Simulation summary

free pair of neutral vanadium atoms, lowest electronic state found, head-on collision, by centre-of-mass energy by scalar-relativistic PBE0 (remark: not checked against measurements) => closest-approach distance at 1000 eV 0.4997 angstrom, closest-approach distance at 3000 eV 0.3344 angstrom
an isolated pair of neutral Sc and Fe atoms, lowest electronic state found, head-on collision, by centre-of-mass energy by scalar-relativistic MP2 (remark: not checked against measurements) => closest-approach distance at 100 eV 0.876 angstrom, closest-approach distance at 300 eV 0.689 angstrom, closest-approach distance at 1000 eV 0.504 angstrom, closest-approach distance at 3000 eV 0.337 angstrom
isolated neutral Ar–Zr atom pair, lowest electronic state found, head-on collision, by centre-of-mass energy by scalar-relativistic CCSD(T) (remark: not checked against measurements) => closest-approach distance at 1000 eV 0.550 angstrom, closest-approach distance at 3000 eV 0.3765 angstrom
isolated neutral C–Ti atom pair, lowest electronic state found, head-on collision, by centre-of-mass energy by scalar-relativistic r2SCAN (remark: not checked against measurements) => closest-approach distance at 1000 eV 0.3261 angstrom, closest-approach distance at 3000 eV 0.1984 angstrom